First-principles data

With r2SCAN+SOC, we obtain for the (101) surface of Zr4AuGa (P4/mcc) (8.4 Å film) (remark: doubtful: it includes the strain energy of another functional's geometry) an E_surf of 1.68 J/m2.